Computed values

When an As dopant on a Si site in beta-trisilicon tetranitride (P6_3/m, #176) (charge +1, no free-carrier scattering, 1e20 defects/cm³, averaged over directions) is calculated with r2SCAN + T-matrix and Boltzmann transport (remark: this method missed its lab check on dopants that give free carriers; the defect's scattering is probably a little low; this method makes the pure crystal's conductivity far too high), the added thermal resistivity at 300 K is 3.8 m K/kW.